Calculated properties

| crystal | space group | case | method | remark | defect formation energy [eV] |
|---|---|---|---|---|---|
| ordered Ge$_{1.5}$Si$_{1.5}$N$_{4}$ | P$\bar{6}$ | neutral silicon-on-germanium antisite defect (Si$_\text{Ge}$), relative to the pure elements, supercell of 28 atoms | LAK | doubtful: it includes the strain energy of another functional's geometry | -2.5 |
| Ba4FeNiO8 | Pc | neutral O vacancy (site 4 of 8), 28-atom cell, from the pure elements | GGA-PBE | - | 1.2 |
| Nb5Te4 | I4/m | neutral Te interstitial, 27-atom cell, Nb-rich | GGA-PBE | doubtful: it includes the strain energy of another functional's geometry | 7.3 |
| ordered Ge$_{0.25}$Si$_{0.75}$ | P3m1 | neutral silicon-on-germanium antisite defect (Si$_\text{Ge}$), Ge-rich limit, 36-atom supercell | r²SCAN | - | -0.1 |
| perovskite Ti$_{3}$AlC | - | neutral aluminum vacancy (V$_\text{Al}$), relative to the pure elements, supercell of 35 atoms | PET-OMAD-S (machine-learned potential) | - | 3.2 |
| NiCuAl | P3m1 | neutral Cu-on-Ni antisite, 27-atom cell, from the pure elements | PET-OMat-S (machine-learned potential) | - | 0.3 |
| NiAs-type platinum monobismuthide | - | neutral platinum-on-bismuth antisite defect (Pt$_\text{Bi}$), Pt-rich limit, 32-atom supercell | LDA | - | 0.9 |
| TaVN | P4/nmm | neutral nitrogen self-interstitial (N$_\text{i}$), relative to the pure elements, supercell of 24 atoms | SCAN | doubtful: it includes the strain energy of another functional's geometry | -1.1 |
| ordered Si$_{0.5}$Ge$_{0.5}$ | Ama2 | neutral germanium vacancy (V$_\text{Ge}$) (next to 3 Ge and 1 Si), Ge-rich limit, 32-atom supercell | LDA | doubtful | 2.7 |
| calcium nitride bromide | R$\bar{3}$m | neutral nitrogen vacancy (V$_\text{N}$), +2.25% biaxial epitaxial strain on (0001) (ordered-phase indexing), 28-atom simulation cell, elemental phases as reference | LDA | doubtful: it includes the strain energy of another functional's geometry | 4.5 |
| magnesite (MgCO3) | R-3c | neutral Li interstitial, 40-atom cell, from the pure elements | TPSS | doubtful: it includes the strain energy of another functional's geometry | 1.2 |
| L10 PdPt | P4/mmm | neutral Pd vacancy, 32-atom cell, Pt-rich | GGA-PBE | doubtful: it includes the strain energy of another functional's geometry | 0.9 |
| LaRu$_{2}$Si$_{2}$ | I4/mmm | neutral silicon-on-ruthenium antisite defect (Si$_\text{Ru}$), relative to the pure elements, supercell of 25 atoms | r²SCAN | doubtful: it includes the strain energy of another functional's geometry | 2.1 |
| TiCu6Al | Pmm2 | neutral Cu vacancy (site 1 of 4), 32-atom cell, from the pure elements | MACE-MPA-0 (machine-learned potential) | - | 1.1 |
| titanium(IV) oxide(B) | - | neutral titanium vacancy (V$_\text{Ti}$) (6-fold site), O-rich limit, 36-atom supercell | GGA-PBE | - | 6.3 |
| CaHfIrZn | F-43m | neutral Zn-on-Hf antisite, 32-atom cell, from the pure elements | GGA-PBE | doubtful: it includes the strain energy of another functional's geometry | 0.6 |
| rock-salt ZrN | Fm-3m | neutral N vacancy, 32-atom cell, N-rich | PET-OMAD-S (machine-learned potential) | - | 3.2 |
| ordered GaSe$_{0.25}$S$_{0.75}$ | Pm | neutral gallium vacancy (V$_\text{Ga}$) (site 4 of 4), relative to the pure elements, supercell of 32 atoms | GGA-PBEsol | - | 2.8 |
| Sn2GeSiO8 | Cmm2 | neutral O vacancy (site 2 of 4), 24-atom cell, from the pure elements | PBE+D3 | doubtful: it includes the strain energy of another functional's geometry | 3.5 |
| chalcopyrite magnesium silicon diphosphide | - | neutral magnesium vacancy (V$_\text{Mg}$), relative to the pure elements, supercell of 32 atoms | GGA-PBE | - | 3.7 |
| Hf$_{2}$TiC$_{3}$ | P$\bar{3}$m1 | neutral titanium-on-hafnium antisite defect (Ti$_\text{Hf}$), relative to the pure elements, supercell of 24 atoms | r2SCAN+rVV10 | doubtful: it includes the strain energy of another functional's geometry | 0.5 |
| TiW$_{7}$ | P2/m | neutral titanium-on-tungsten antisite defect (Ti$_\text{W}$) (site 2 of 4), Ti-rich limit, 32-atom supercell | PET-OMat-S (machine-learned potential) | - | 0.0 |
| NaBi | P4/mmm | neutral oxygen interstitial (O$_\text{i}$), Bi-rich limit, 32-atom supercell | WC | doubtful: it includes the strain energy of another functional's geometry | -2.1 |
| Ba$_{2}$ZrSnO$_{6}$ | Fm$\bar{3}$m | neutral tin vacancy (V$_\text{Sn}$), relative to the pure elements, supercell of 40 atoms | GGA-PBEsol | - | 11.4 |